Relaxed structures from a DFT study of these cases:
- a Ga vacancy with added 2 H near the interface of Si3N4 on the polar faces of Al0.25Ga0.75N
- a Ga vacancy near the interface of Si3N4 on the polar faces of Al0.25Ga0.75N

They can include metastable forms and reference structures, such as a clean host or a free molecule. Learned potentials proposed many of the starting structures, and made any amorphous part.

A periodic cell (Al20Ga54H23N146Si50, charge +1), relaxed in r2SCAN:
293
Lattice="11.4786 0 0 -0.4415 11.4701 0 -0.3003 -0.2072 23.7841" pbc="T T T"
H 7.258 10.328 0.013
N 10.195 1.202 0.468
N 0.039 6.631 0.535
N 9.171 4.407 0.674
N 6.985 1.981 0.773
N 3.829 2.716 0.831
N 0.747 3.522 0.833
N 6.086 5.027 0.762
N 2.124 8.899 0.825
N 10.559 9.681 0.807
N 4.3 11.083 0.774
N 1.635 0.42 0.941
N 8.299 7.37 0.91
N 5.237 8.043 0.896
N 3.095 5.803 0.952
N 7.463 10.426 0.997
Ga 8.735 2.498 1.239
Ga 10.133 7.86 1.325
Al 9.245 10.968 1.305
Ga 6.533 0.281 1.424
Ga 3.363 0.895 1.439
Al 0.397 1.683 1.35
Ga 5.686 3.189 1.397
Ga 10.946 4.87 1.395
Ga 7.833 5.571 1.439
Al 4.77 6.273 1.444
Ga 1.782 7.058 1.369
Al 0.835 10.183 1.401
Ga 2.572 4.086 1.457
Ga 6.981 8.635 1.53
Ga 3.899 9.332 1.49
N 8.785 2.514 3.244
N 9.224 10.937 3.222
N 0.358 1.752 3.26
N 10.963 4.838 3.302
N 10.101 7.839 3.283
N 0.859 10.076 3.307
N 6.521 0.208 3.367
N 3.485 0.953 3.379
N 5.658 3.318 3.352
N 2.575 4.058 3.399
N 7.82 5.542 3.358
N 4.819 6.328 3.362
N 1.739 7.11 3.356
N 6.94 8.613 3.436
N 3.893 9.322 3.412
Ga 1.68 0.441 3.924
Ga 10.095 1.244 3.93
Ga 6.994 2.012 3.932
Ga 9.199 4.285 3.945
Al 3.041 5.828 3.927
Ga 10.548 9.65 3.919
Ga 3.9 2.75 3.989
Ga 0.803 3.512 3.962
Al 6.083 5.054 3.969
Ga -0.029 6.6 3.972
Ga 8.322 7.34 3.956
Al 5.21 8.081 4.008
Al 2.134 8.858 3.992
Ga 7.449 10.433 3.956
Ga 4.338 11.142 4.036
N 3.001 5.84 5.847
N 1.687 0.457 5.884
N 10.097 1.232 5.88
N 6.986 1.956 5.902
N 3.893 2.746 5.929
N 0.779 3.536 5.915
N 9.252 4.298 5.894
N 6.103 5.04 5.854
N -0.021 6.543 5.918
N 8.323 7.353 5.889
N 5.189 8.13 5.888
N 2.161 8.844 5.885
N 10.534 9.644 5.873
N 7.417 10.456 5.908
N 4.362 11.128 5.986
Al 6.542 0.211 6.529
Ga 8.761 2.498 6.508
Ga 5.666 3.256 6.532
Ga 2.571 4.049 6.523
Al 10.987 4.791 6.511
Ga 7.87 5.553 6.485
Ga 4.775 6.321 6.515
Al 1.725 7.096 6.486
Ga 10.113 7.851 6.455
Ga 6.974 8.645 6.491
Al 3.883 9.363 6.529
Ga 9.211 10.917 6.496
Ga 3.441 0.958 6.572
Ga 0.387 1.729 6.558
Ga 0.828 10.139 6.589
N 6.538 0.215 8.436
N 11 4.771 8.411
N 7.827 5.552 8.425
N 1.738 7.094 8.379
N 10.086 7.766 8.388
N 6.951 8.63 8.441
N 3.932 9.324 8.419
N 9.152 10.989 8.446
N 3.425 1.016 8.536
N 0.421 1.699 8.534
N 8.755 2.511 8.453
N 5.634 3.286 8.494
N 2.618 4.013 8.487
N 4.836 6.317 8.476
N 0.929 10.212 8.492
H 10.407 8.672 8.733
H 9.908 10.407 8.81
Ga 9.203 4.314 9.021
Al 6.111 5.033 9.043
Ga 0 6.56 9.017
Ga 8.289 7.351 9.007
Al 5.223 8.095 9.026
Ga 10.097 1.274 9.122
Ga 6.981 1.998 9.089
Al 3.902 2.761 9.102
Ga 0.854 3.507 9.128
Ga 3.031 5.822 9.086
Ga 2.12 8.882 9.117
Ga 7.413 10.406 9.095
Ga 4.299 11.134 9.055
Al 1.706 0.423 9.178
N 6.145 5.017 10.942
N -0.008 6.661 10.939
N 8.361 7.405 10.912
N 5.225 8.096 10.918
N 3.915 2.783 11.013
N 9.203 4.325 10.951
N 2.976 5.855 11.046
N 7.455 10.423 11.049
N 4.274 11.058 11.007
N 1.712 0.476 11.126
N 10.077 1.311 11.062
N 7.046 1.988 11.066
N 0.827 3.509 11.135
N 2.183 8.823 11.097
Ga 10.975 4.882 11.516
Ga 4.798 6.284 11.548
Ga 6.481 0.168 11.581
Al 8.79 2.589 11.581
Ga 5.688 3.246 11.626
Ga 7.879 5.64 11.562
Ga 10.119 7.944 11.562
Ga 6.996 8.615 11.559
Al 3.932 9.275 11.599
N 10.57 9.799 11.592
Ga 3.503 0.981 11.693
Al 0.362 1.718 11.663
Al 1.678 7.094 11.669
Ga 2.611 4.071 11.769
Ga 9.148 11.048 11.809
Ga 0.954 10.141 11.911
H 0.224 1.549 13.244
H 3.88 1.184 13.309
N 6.096 -0.022 13.411
N 8.926 2.959 13.392
N 10.803 5.196 13.45
N 8.085 5.791 13.495
N 5.029 6.109 13.457
N 9.984 7.748 13.469
N 6.979 8.293 13.45
N 1.404 7.158 13.556
N 4.069 8.687 13.562
N 5.577 3.158 13.721
N 2.964 4.291 13.673
N 9.006 0.026 13.829
H -0.015 4.516 13.86
Si 9.155 4.57 13.936
H 4.274 9.625 13.947
N 1.625 9.844 13.853
H 6.552 3.381 13.953
Si 8.38 7.436 14.017
Si 5.493 7.631 14.048
Si -0.195 6.821 14.124
Si 4.584 4.655 14.22
H 0.447 2.655 14.3
Si 2.401 8.352 14.327
Si 5.543 1.324 14.39
H 9.313 10.995 14.358
Si 6.945 11.199 14.494
Si 8.809 1.736 14.575
N 0.546 3.397 15.01
N 7.215 1.398 15.125
Si 2.158 3.921 15.138
Si 0.9 10.604 15.124
N 1.512 0.812 15.375
N 10.67 10.642 15.538
N 9.202 4.34 15.605
N 3.348 2.756 15.713
N 8.471 7.883 15.713
N 4.635 0.464 15.76
N 10.077 1.846 15.774
N 5.694 7.658 15.761
N 6.577 10.186 15.793
N -0.381 6.797 15.873
Si 10.608 3.462 16.035
N 4.719 4.838 15.951
N 2.815 8.044 16.019
Si -0.12 0.808 16.132
Si 3.01 1.179 16.136
H 9.045 5.133 16.212
N 1.952 5.27 16.256
Si 7.035 8.602 16.302
Si 4.544 3.349 16.842
Si 9.808 7.595 16.755
Si 4.38 7.931 16.76
N 1.286 10.031 16.768
Si 5.262 10.879 16.778
H 6.408 2.05 16.909
Si 0.493 5.756 17.017
Si 3.45 5.402 17.061
Si -0.367 10.205 17.162
N 4.24 9.583 17.385
N 11.072 4.214 17.474
Si 2.506 9.167 17.466
N 5.686 2.352 17.573
H 6.813 6.048 17.689
N 2.586 1.361 17.785
N 10.302 8.92 17.802
N -0.152 0.324 17.862
N 9.399 6.441 17.943
N 6.849 0.125 18.033
N 4.063 6.705 17.96
N 7.082 8.771 18.013
N 3.492 4.005 18.05
H 1.99 0.639 18.165
H 8.736 2.144 18.519
N 0.605 6.749 18.451
Si 7.927 5.995 18.648
Si 7.368 10.365 18.74
Si 2.668 2.735 18.796
Si 10.058 3.888 18.914
Si 5.911 1.277 19.014
N 9.638 2.209 18.984
N 8.356 4.433 19.197
Si 10.564 6.518 19.232
N 2.108 8.847 19.197
Si 10.356 0.689 19.281
N 8.975 10.675 19.363
Si 10.107 9.302 19.504
Si 6.502 8.13 19.579
Si 4.278 6.282 19.685
N 4.976 -0.064 19.811
N 1.298 3.031 19.826
Si 1.606 7.269 19.805
N 10.934 4.982 19.934
N 3.816 2.302 19.971
N 5.424 4.906 20.014
N 2.566 5.86 20.131
N 7.498 6.864 20.102
N 4.894 7.927 20.131
N 6.4 2.482 20.224
N 9.897 7.775 20.178
N 6.638 9.758 20.178
Si 7.111 4.048 20.294
N 2.139 0.322 20.357
Si 1.716 10.067 20.439
Si 1.131 4.656 20.475
N -0.029 9.89 20.457
Si 3.771 0.743 20.65
Si 4.893 3.373 20.61
Si 4.78 9.74 20.664
Si 1.122 1.596 20.909
N 10.984 0.936 20.997
H -0.389 10.705 20.973
Si 8.691 7.375 21.329
N 0.704 7.37 21.417
H 0.167 8.237 21.38
N 3.134 9.881 21.532
Si 7.259 10.099 21.777
N 8.362 0.287 22.013
N 7.345 4.324 22.031
N 0.777 4.83 22.186
N 9.547 6.028 22.212
N 8.204 8.749 22.177
N 4.069 0.945 22.327
N 4.502 3.651 22.264
N 5.528 10.151 22.264
H 7.56 0.83 22.356
Si 9.802 1.258 22.375
N 1.663 2.293 22.395
N 10.107 3.039 22.372
H 5.467 6.142 22.389
Si -0.165 6.242 22.504
Si 8.955 4.404 22.687
Si 5.762 4.752 22.794
Si 4.047 10.832 22.813
Si 3.421 2.414 22.896
Si 0.366 3.349 22.895
H 1.903 8.671 23.587
H 10.201 9.449 23.567
H 7.94 7.322 23.684
H 4.966 7.897 23.659

A periodic cell (Al20Ga54H23N146Si50, charge +1), relaxed in r2SCAN:
293
Lattice="11.4786 0 0 -0.4415 11.4701 0 -0.3003 -0.2072 23.7841" pbc="T T T"
H 7.258 10.323 0.01
N 10.197 1.2 0.466
N 0.04 6.63 0.536
N 9.173 4.406 0.675
N 6.989 1.98 0.781
N 3.831 2.716 0.832
N 0.748 3.521 0.834
N 6.087 5.025 0.763
N 2.125 8.898 0.826
N 10.561 9.68 0.806
N 4.302 11.082 0.774
N 1.637 0.419 0.944
N 3.097 5.802 0.95
N 8.3 7.367 0.909
N 5.239 8.041 0.894
N 7.465 10.423 0.993
Ga 8.742 2.497 1.24
Al 0.398 1.681 1.35
Ga 10.134 7.858 1.323
Al 9.247 10.965 1.301
Ga 6.536 0.276 1.423
Ga 3.365 0.895 1.437
Ga 5.687 3.189 1.399
Ga 10.948 4.87 1.396
Ga 7.834 5.568 1.44
Al 4.769 6.271 1.444
Ga 1.784 7.054 1.368
Al 0.837 10.182 1.401
Ga 2.573 4.087 1.457
Ga 6.983 8.632 1.527
Ga 3.901 9.331 1.487
N 8.789 2.509 3.244
N 9.227 10.934 3.217
N 0.359 1.751 3.26
N 10.963 4.838 3.304
N 10.1 7.837 3.281
N 0.861 10.076 3.31
N 6.527 0.205 3.366
N 3.491 0.953 3.378
N 5.662 3.315 3.353
N 2.576 4.056 3.4
N 7.821 5.537 3.358
N 4.82 6.325 3.362
N 1.739 7.109 3.358
N 6.942 8.61 3.433
N 3.897 9.32 3.41
Ga 1.684 0.446 3.914
Ga 10.098 1.234 3.937
Ga 6.999 2.008 3.935
Ga 9.2 4.279 3.947
Al 3.042 5.827 3.926
Ga 10.543 9.648 3.915
Ga 3.903 2.751 3.987
Ga 0.803 3.512 3.964
Al 6.084 5.051 3.968
Ga -0.031 6.601 3.973
Ga 8.32 7.336 3.954
Al 5.214 8.077 4.006
Al 2.139 8.855 3.984
Ga 7.457 10.429 3.961
Ga 4.346 11.141 4.032
N 2.997 5.842 5.848
N 1.697 0.461 5.881
N 10.103 1.22 5.882
N 6.991 1.952 5.903
N 3.895 2.749 5.928
N 0.778 3.537 5.917
N 9.253 4.291 5.896
N 6.1 5.037 5.853
N -0.025 6.546 5.921
N 8.318 7.346 5.884
N 5.186 8.126 5.886
N 2.165 8.849 5.884
N 10.538 9.639 5.869
N 7.422 10.446 5.904
N 4.37 11.127 5.982
Al 6.555 0.204 6.534
Ga 8.77 2.484 6.519
Ga 5.672 3.252 6.532
Ga 2.57 4.049 6.522
Al 10.983 4.793 6.513
Ga 7.869 5.545 6.484
Ga 4.774 6.318 6.514
Al 1.72 7.096 6.483
Ga 10.101 7.85 6.455
Ga 6.974 8.643 6.494
Al 3.892 9.364 6.52
Ga 0.831 10.144 6.509
Ga 3.456 0.962 6.561
Ga 0.383 1.73 6.559
Ga 9.214 10.905 6.566
N 6.531 0.209 8.438
N 10.994 4.792 8.413
N 7.815 5.532 8.423
N 1.725 7.104 8.379
N 10.049 7.779 8.386
N 6.935 8.624 8.44
N 3.915 9.331 8.414
N 3.432 1.011 8.527
N 0.423 1.702 8.532
N 8.768 2.5 8.46
N 5.633 3.279 8.492
N 2.612 4.011 8.486
N 4.825 6.317 8.477
N 0.937 10.23 8.482
N 9.17 10.945 8.462
H 10.159 8.739 8.721
H -0.009 10.045 8.827
Ga 9.201 4.302 9.023
Al 6.101 5.025 9.043
Ga -0.025 6.59 9.021
Ga 8.258 7.331 9.001
Al 5.219 8.097 9.025
Ga 10.096 1.181 9.116
Ga 6.991 1.988 9.085
Al 3.904 2.762 9.099
Ga 0.839 3.515 9.126
Ga 3.022 5.817 9.087
Ga 2.164 8.852 9.13
Ga 7.469 10.408 9.084
Ga 4.317 11.137 9.064
Al 1.736 0.493 9.185
N 6.136 5.013 10.943
N -0.016 6.667 10.941
N 8.349 7.399 10.908
N 5.213 8.096 10.917
N 3.908 2.779 11.008
N 9.198 4.325 10.952
N 2.967 5.856 11.045
N 4.268 11.057 11.011
N 1.702 0.474 11.11
N 10.075 1.308 11.062
N 7.043 1.986 11.064
N 0.822 3.511 11.133
N 2.175 8.827 11.095
N 7.444 10.42 11.053
Ga 10.969 4.883 11.513
Ga 4.792 6.283 11.548
Ga 6.479 0.168 11.583
Al 8.791 2.583 11.575
Ga 5.682 3.238 11.62
Ga 7.872 5.635 11.562
Ga 10.104 7.943 11.561
Ga 6.989 8.616 11.554
Al 3.93 9.278 11.606
N 10.568 9.794 11.6
Ga 3.494 0.979 11.708
Al 0.352 1.718 11.658
Al 1.669 7.093 11.673
Ga 2.606 4.068 11.768
Ga 9.143 11.041 11.786
Ga 0.948 10.145 11.926
H 0.239 1.546 13.241
H 3.794 1.16 13.3
N 6.094 0.002 13.418
N 8.927 2.956 13.39
N 10.801 5.196 13.447
N 6.974 8.292 13.448
N 8.081 5.788 13.495
N 5.025 6.108 13.456
N 9.978 7.745 13.468
N 1.4 7.162 13.557
N 4.065 8.688 13.563
N 5.574 3.151 13.728
N 2.962 4.293 13.671
N 9.006 0.026 13.829
H 6.551 3.384 13.944
H -0.016 4.517 13.857
Si 9.154 4.568 13.934
N 1.624 9.846 13.854
Si 8.375 7.434 14.016
Si 5.49 7.63 14.047
H 4.269 9.626 13.952
Si -0.2 6.821 14.123
Si 4.58 4.655 14.222
H 0.447 2.659 14.298
Si 2.397 8.352 14.33
Si 5.579 1.34 14.421
H 9.314 10.992 14.352
Si 6.949 11.199 14.493
Si 8.821 1.733 14.573
N 0.547 3.4 15.009
N 7.232 1.401 15.142
Si 2.158 3.924 15.137
Si 0.903 10.608 15.127
N 1.516 0.815 15.378
N 10.673 10.645 15.538
N 9.204 4.339 15.603
N 3.349 2.762 15.716
N 8.469 7.883 15.712
N 4.644 0.476 15.765
N 10.084 1.847 15.774
N 5.693 7.659 15.76
N 6.576 10.186 15.791
N -0.383 6.798 15.872
Si 10.61 3.465 16.034
N 4.718 4.842 15.952
N 2.813 8.045 16.02
Si -0.115 0.81 16.134
Si 3.015 1.185 16.137
H 9.045 5.133 16.21
N 1.951 5.273 16.255
Si 7.033 8.603 16.302
Si 4.545 3.355 16.846
Si 9.806 7.597 16.754
Si 4.379 7.934 16.76
N 1.287 10.033 16.768
Si 5.264 10.88 16.78
H 6.416 2.064 16.919
Si 0.493 5.759 17.016
Si 3.448 5.406 17.062
Si -0.366 10.207 17.163
N 4.24 9.586 17.384
N 11.073 4.216 17.474
Si 2.507 9.169 17.468
N 5.691 2.363 17.579
H 6.812 6.048 17.69
N 2.589 1.363 17.785
N 10.302 8.921 17.801
N -0.148 0.326 17.864
N 9.398 6.442 17.942
N 6.85 0.128 18.034
N 4.063 6.708 17.961
N 7.081 8.773 18.012
N 3.491 4.01 18.052
H 1.989 0.643 18.162
N 0.605 6.752 18.45
H 8.74 2.145 18.513
Si 7.926 5.997 18.649
Si 7.369 10.367 18.74
Si 2.669 2.737 18.797
Si 10.059 3.889 18.913
Si 5.913 1.28 19.016
N 9.64 2.211 18.983
N 8.356 4.434 19.198
Si 10.564 6.52 19.231
N 2.109 8.849 19.197
Si 10.358 0.69 19.281
N 8.976 10.677 19.362
Si 10.107 9.303 19.504
Si 6.502 8.131 19.579
Si 4.278 6.283 19.686
N 4.977 -0.061 19.811
N 1.298 3.032 19.826
Si 1.606 7.271 19.805
N 10.934 4.984 19.934
N 3.816 2.305 19.973
N 5.425 4.907 20.016
N 2.566 5.862 20.131
N 7.498 6.866 20.103
N 4.894 7.929 20.131
N 6.401 2.482 20.229
N 9.898 7.777 20.177
N 6.638 9.76 20.177
Si 7.112 4.049 20.296
N 2.14 0.324 20.358
Si 1.716 10.069 20.439
Si 1.131 4.658 20.475
N -0.029 9.892 20.457
Si 3.772 0.745 20.65
Si 4.894 3.375 20.612
Si 4.781 9.741 20.663
Si 1.124 1.597 20.909
N 10.985 0.937 20.997
H -0.388 10.707 20.972
Si 8.693 7.377 21.329
N 0.704 7.371 21.418
H 0.167 8.238 21.38
N 3.135 9.883 21.532
Si 7.26 10.1 21.776
N 8.363 0.29 22.009
N 7.346 4.325 22.034
N 0.777 4.831 22.186
N 9.547 6.03 22.212
N 8.206 8.752 22.177
H 7.558 0.836 22.338
N 4.071 0.947 22.328
N 4.503 3.652 22.266
N 5.529 10.153 22.263
Si 9.803 1.26 22.374
N 1.665 2.295 22.396
N 10.108 3.04 22.371
H 5.469 6.143 22.391
Si -0.164 6.243 22.504
Si 8.956 4.405 22.687
Si 5.763 4.753 22.796
Si 4.048 10.833 22.812
Si 3.422 2.415 22.897
Si 0.367 3.35 22.896
H 1.902 8.67 23.589
H 10.206 9.446 23.566
H 7.941 7.315 23.682
H 4.966 7.893 23.658

A periodic cell (Al20Ga54H23N146Si50, charge +1), relaxed in r2SCAN:
293
Lattice="11.4786 0 0 -0.4415 11.4701 0 -0.3003 -0.2072 23.7841" pbc="T T T"
H 7.254 10.324 0.009
N 10.197 1.201 0.465
N 0.04 6.63 0.533
N 9.173 4.406 0.675
N 6.988 1.98 0.778
N 3.831 2.716 0.833
N 0.747 3.522 0.834
N 6.087 5.025 0.764
N 2.126 8.899 0.823
N 10.562 9.681 0.802
N 4.302 11.082 0.773
N 8.299 7.367 0.906
N 5.239 8.04 0.892
N 1.637 0.421 0.951
N 3.096 5.801 0.954
N 7.463 10.423 0.991
Ga 8.74 2.498 1.242
Ga 10.133 7.858 1.319
Al 9.245 10.965 1.3
Ga 6.537 0.277 1.424
Ga 3.369 0.895 1.44
Al 0.394 1.685 1.351
Ga 5.689 3.189 1.402
Ga 10.946 4.871 1.398
Ga 7.835 5.569 1.442
Al 4.773 6.271 1.447
Ga 1.781 7.056 1.366
Al 0.836 10.18 1.401
Ga 2.571 4.083 1.46
Ga 6.983 8.632 1.526
Ga 3.903 9.33 1.486
N 8.789 2.51 3.246
N 9.226 10.934 3.214
N 0.359 1.751 3.261
N 10.963 4.839 3.305
N 10.102 7.838 3.274
N 0.863 10.075 3.308
N 6.527 0.206 3.366
N 3.492 0.953 3.379
N 5.662 3.316 3.355
N 2.575 4.056 3.401
N 7.823 5.539 3.359
N 4.82 6.324 3.363
N 1.741 7.107 3.353
N 6.943 8.61 3.43
N 3.9 9.319 3.408
Ga 1.685 0.446 3.913
Ga 10.096 1.233 3.936
Ga 6.999 2.008 3.937
Al 3.043 5.826 3.929
Ga 10.543 9.645 3.913
Ga 3.905 2.751 3.99
Ga 0.801 3.514 3.966
Ga 9.2 4.282 3.952
Al 6.088 5.052 3.973
Ga -0.033 6.604 3.976
Ga 8.326 7.339 3.959
Al 5.217 8.076 4.008
Al 2.143 8.852 3.98
Ga 7.455 10.427 3.961
Ga 4.347 11.14 4.032
N 3 5.838 5.849
N 1.697 0.462 5.879
N 10.103 1.221 5.881
N 6.992 1.951 5.905
N 3.897 2.746 5.93
N 0.777 3.538 5.919
N 9.254 4.295 5.901
N 6.105 5.037 5.856
N -0.018 6.55 5.915
N 8.321 7.353 5.883
N 5.189 8.123 5.886
N 2.171 8.844 5.878
N 10.54 9.643 5.861
N 7.421 10.445 5.903
N 4.371 11.124 5.983
Al 6.556 0.202 6.534
Ga 8.77 2.488 6.518
Ga 5.674 3.253 6.534
Ga 2.57 4.046 6.524
Al 10.984 4.803 6.52
Ga 7.874 5.558 6.496
Ga 4.776 6.315 6.517
Al 1.721 7.091 6.485
Ga 10.105 7.862 6.512
Ga 6.979 8.639 6.498
Al 3.896 9.359 6.519
Ga 0.838 10.139 6.493
Ga 3.456 0.958 6.56
Ga 0.382 1.73 6.558
Ga 9.216 10.898 6.556
N 6.528 0.206 8.441
N 11.003 4.777 8.419
N 7.812 5.537 8.431
N 1.729 7.091 8.379
N 10.063 7.753 8.385
N 6.938 8.621 8.445
N 3.918 9.323 8.414
N 9.144 10.971 8.449
N 3.419 0.994 8.528
N 0.419 1.696 8.534
N 8.764 2.502 8.461
N 5.629 3.274 8.494
N 2.613 4.001 8.487
N 4.824 6.31 8.478
N 0.917 10.202 8.469
H -0.032 9.889 8.698
Ga 9.203 4.316 9.021
Al 6.102 5.025 9.047
Ga -0.045 6.618 9.02
Ga 8.322 7.366 8.999
Al 5.225 8.086 9.025
Ga 10.094 1.197 9.119
Ga 6.988 1.987 9.085
Al 3.9 2.75 9.098
Ga 0.842 3.51 9.132
Ga 3.02 5.809 9.087
Ga 2.165 8.836 9.117
Ga 7.459 10.396 9.085
Ga 4.311 11.127 9.062
Al 1.717 0.467 9.176
H 10.588 10.01 10.451
N 6.129 5.005 10.946
N -0.016 6.657 10.949
N 8.345 7.393 10.918
N 5.211 8.086 10.917
N 3.903 2.768 11.006
N 9.196 4.323 10.95
N 2.964 5.844 11.045
N 4.26 11.049 11.009
N 1.689 0.454 11.105
N 10.067 1.3 11.07
N 7.04 1.982 11.064
N 0.819 3.499 11.14
N 2.175 8.816 11.091
N 7.434 10.416 11.06
Ga 10.967 4.877 11.517
N 10.56 9.808 11.457
Ga 6.462 0.167 11.582
Al 8.785 2.59 11.572
Ga 5.676 3.232 11.618
Ga 7.865 5.63 11.569
Ga 4.786 6.275 11.55
Ga 10.093 7.905 11.586
Ga 6.985 8.602 11.559
Al 3.933 9.267 11.603
Ga 3.484 0.973 11.706
Al 0.348 1.711 11.663
Al 1.667 7.077 11.676
Ga 2.604 4.058 11.77
Ga 9.078 11.079 11.845
Ga 0.995 10.14 11.942
H 0.236 1.519 13.244
H 3.741 1.135 13.292
N 6.098 0.012 13.42
N 8.93 2.949 13.388
N 10.788 5.203 13.45
N 8.065 5.775 13.496
N 5.004 6.111 13.458
N 9.986 7.805 13.49
N 6.975 8.286 13.452
N 1.396 7.151 13.556
N 4.057 8.69 13.561
N 5.576 3.145 13.735
N 2.965 4.275 13.673
N 9.018 0.007 13.831
N 1.593 9.833 13.845
H 6.554 3.388 13.939
H -0.025 4.532 13.863
Si 9.142 4.57 13.931
Si 8.39 7.419 14.007
Si 5.488 7.626 14.046
H 4.259 9.626 13.952
Si -0.22 6.839 14.117
Si 4.58 4.654 14.224
H 0.444 2.662 14.296
Si 2.39 8.338 14.327
Si 5.603 1.346 14.436
H 9.32 10.982 14.382
Si 6.95 11.191 14.495
Si 8.828 1.737 14.578
N 0.545 3.401 15.007
Si 2.155 3.924 15.139
Si 0.895 10.607 15.127
N 7.249 1.392 15.155
N 1.522 0.811 15.38
N 10.668 10.653 15.537
N 9.196 4.329 15.602
N 3.347 2.765 15.724
N 8.462 7.864 15.714
N 4.651 0.48 15.766
N 10.09 1.846 15.775
N 5.686 7.658 15.759
N 6.579 10.18 15.792
N -0.386 6.798 15.871
Si 10.608 3.468 16.032
N 4.718 4.842 15.954
N 2.807 8.046 16.018
Si -0.108 0.815 16.14
Si 3.021 1.183 16.136
H 9.029 5.122 16.207
N 1.95 5.272 16.255
Si 7.033 8.592 16.299
Si 4.548 3.357 16.849
Si 9.801 7.59 16.752
Si 4.373 7.935 16.757
N 1.278 10.025 16.762
Si 5.264 10.876 16.78
H 6.426 2.071 16.928
Si 0.491 5.763 17.012
Si 3.446 5.407 17.061
Si -0.374 10.204 17.16
N 4.236 9.587 17.383
N 11.072 4.217 17.472
Si 2.502 9.168 17.463
N 5.694 2.365 17.583
H 6.811 6.046 17.692
N 2.593 1.36 17.786
N 10.293 8.921 17.798
N -0.146 0.324 17.866
N 9.398 6.439 17.946
N 6.848 0.125 18.033
N 4.059 6.709 17.96
N 7.078 8.771 18.011
N 3.491 4.01 18.054
H 1.992 0.639 18.162
N 0.604 6.753 18.448
H 8.743 2.144 18.507
Si 7.927 5.994 18.65
Si 7.368 10.364 18.738
Si 2.668 2.735 18.797
Si 10.06 3.889 18.912
Si 5.912 1.278 19.017
N 9.641 2.21 18.981
N 8.355 4.432 19.199
Si 10.565 6.517 19.231
N 2.107 8.85 19.195
Si 10.357 0.689 19.281
N 8.975 10.676 19.361
Si 10.105 9.301 19.502
Si 6.501 8.13 19.577
Si 4.276 6.284 19.684
N 4.977 -0.062 19.811
N 1.297 3.03 19.826
Si 1.604 7.271 19.8
N 10.933 4.982 19.935
N 3.815 2.304 19.973
N 5.423 4.906 20.014
N 2.565 5.861 20.13
N 7.498 6.865 20.103
N 4.893 7.928 20.131
N 6.399 2.481 20.23
N 9.897 7.775 20.177
N 6.638 9.759 20.176
Si 7.112 4.048 20.297
N 2.139 0.323 20.357
Si 1.715 10.067 20.437
Si 1.128 4.657 20.472
N -0.03 9.89 20.456
Si 4.893 3.375 20.613
Si 3.771 0.744 20.65
Si 4.781 9.74 20.662
Si 1.122 1.596 20.909
N 10.984 0.936 20.998
H -0.391 10.704 20.972
Si 8.692 7.376 21.329
N 0.702 7.37 21.416
H 0.166 8.238 21.379
N 3.134 9.882 21.531
Si 7.26 10.1 21.774
N 8.363 0.29 22.009
N 7.345 4.324 22.034
N 0.778 4.83 22.185
N 9.546 6.029 22.213
N 8.206 8.752 22.176
H 7.558 0.834 22.346
N 4.07 0.946 22.328
N 4.503 3.652 22.267
N 5.528 10.152 22.262
Si 9.802 1.26 22.374
N 1.663 2.292 22.397
N 10.107 3.04 22.372
H 5.468 6.141 22.391
Si -0.165 6.242 22.502
Si 8.956 4.405 22.688
Si 5.764 4.752 22.798
Si 4.048 10.832 22.811
Si 3.422 2.414 22.898
Si 0.365 3.35 22.895
H 1.904 8.67 23.586
H 10.206 9.448 23.562
H 7.939 7.312 23.679
H 4.966 7.89 23.656
